Simulation summary

| formula | method | remark | energy of the substitutional Cr above the most stable state of Cr there [eV] | energy of the pair of substitutional Cr and a vacancy on Ru sites above the most stable state of Cr there [eV] | energy of the Cr interstitial or interstitialcy above the most stable state of Cr there [eV] |
|---|---|---|---|---|---|
| Cr diffusion along the [12̄10] symmetric tilt boundary with a (101̄2) boundary plane in hcp Ru | DFT (PBEsol) | the same calculation in r2SCAN missed its lab check | 0.00 | 1.71 | 3.32 |